Calculated properties

Task: estimate the r²SCAN result for W5Mo2 (100) [No. 69] (6.3 Å thin film) (remark: doubtful: the cells may differ in a second way, such as a distortion that only some of them made, so their differences needn't come from the stated change).
Answer: specific surface energy 3.94 J m⁻²